(11-20) intermetallic PtAg2Cu3 surface in R3m, 6.8 Å film by DFT-r2SCAN => surface energy 1.42 J m-2
beryllium cadmium telluride BeCd3Te4 in P-43m by DFT-PBEsol => computed band gap Eg 1.22 eV
intermetallic La4Zn2In in R-3m by SevenNet-0 (machine-learned potential) => formation energy -0.29 eV/atom
yttrium tungsten nitride YWN3 in Pmc21, neutral nitrogen interstitial (N_i), 30-atom cell by r2SCAN+D3(BJ) => total magnetic moment per cell 1 μ_B, largest atomic spin magnetic moment 0.253 μ_B
intermetallic Ca4Cu3Al in Pmm2, substitutional lithium impurity at the copper site (LiCu) (site 1 of 3), 1 in 12 by DFT-r2SCAN => substitutional energy 0.37 eV
barium molybdenum fluoride BaMo2F8 in Immm by HSEsol (remark: not the ground state) => largest atomic spin magnetic moment 1.923 μ_B
rock-salt SnTe in Fm-3m, (11-20) surface, 17.8 Å film by DFT (LDA) (remark: doubtful: it includes the strain energy of another functional's geometry) => surface energy 0.43 J m-2
strontium palladium phosphide SrPdP in P213 by SCAN+rVV10 => DOS within ~0.4 eV of EF 0.369 states/eV per atom
indium gallium aluminum nitride In5Ga2AlN8 in P3m1, neutral gallium vacancy defect (VGa) (site 2 of 2), 48-atom cell, from the pure elements by DFT-r2SCAN => energy of formation 6.68 eV
(11-20) LaAgSeTe surface in R-3m, 11.8 Å film by DFT-HSE06 => computed minimum direct band gap 2.288 eV
intermetallic HfTaMnAu9 in I4/mmm by DFT-PBEsol => V/N 17.3 A^3/atom
silicon monophosphide (SiP), substitutional arsenic impurity at the silicon site (AsSi) in a sheet, 1 in 32 by DFT-r2SCAN => unit cell dimension a 3.525 angstrom, thickness between the outermost atoms 4.376 angstrom, avg. dopant–NN distance (4 neighbors) 2.375 angstrom, relative variation of the area per atom 0.292 %
Cu2AlBS4 in C2 by DFT-HSE06 => onset of the high-absorption region (α ≥ 10/μm) 4.165 eV, reflectance (589 nm) 18.45 %, refractive index n (λ = 589 nm) 2.506, optical constant k at λ = 589 nm 0.000, refractive index n (λ = 193 nm) 2.510, optical constant k at λ = 193 nm 1.344
intermetallic MgIr2Sn2 in P2/c, substitutional antimony impurity at the tin site (SbSn) (4-fold site), 1 in 12 by DFT-HSE06 => DOS within ~0.4 eV of EF 0.330 states/eV per atom
InGa4Al3Sb8 in R3m, Pb substituting for Ga (site 4 of 4), 1 in 16 by TM (remark: doubtful: it includes the strain energy of another functional's geometry) => substitutional energy 1.27 eV
intermetallic RuCoNi2 in R-3m by PET-OMat-S (machine-learned potential) => elastic constant C44 94.35 GPa, Poisson's ratio (Hill) 0.292, longitudinal sound velocity vl (polycrystalline) 6.010 km/s, transverse acoustic velocity vT in polycrystalline form 3.255 km/s, Debye temperature from elastic constants 475.4 K
CrPd8 in I4/mmm, (100) surface, 12.3 Å film by DFT-PBEsol (remark: not the ground state) => mean distance to the closest neighbouring atom 2.673 angstrom, height difference between the highest and lowest nuclei in the film 10.80 angstrom, minimum interatomic distance 2.635 angstrom
Sc6RuBi2 in P-62m by DFT-PBEsol => DOS within ~0.4 eV of EF 1.007 states/eV per atom
Cs2PbSn2Te4 in C2/m by DFT-PBEsol => V/N 38.5 A^3/atom
disodium hexachloropalladate (Na2PdCl6) in R-3, two-dimensional (2D) nanosheet, 2 layers by r2SCAN+D3(BJ) => IP 8.13 eV
(101) intermetallic Sc5Zn4Al surface in P4/mmm, 9.7 Å film by PET-OMat-S (machine-learned potential) => surface energy 1.37 J m-2
(11-20) intermetallic V3Mo2 surface in R-3m, 8.5 Å film by HISS => DOS within ~0.2 eV of EF 0.725 states/eV per atom
indium telluride In2Te, thin film exposing the (110) face, about 12 Å thick, with Ag for the outermost In by DFT-r2SCAN (remark: doubtful) => workfunction 4.40 eV
yttrium vanadium oxide Y2V2O7 in C2/m, substitutional sulfur impurity at the oxygen site (S_O) (site 3 of 3), 1 in 21 by r2SCAN+D3(BJ)-ATM => computed widest band gap in the vicinity of the Fermi level 1.801 eV, computed energy separation between the highest filled and lowest empty states 0.395 eV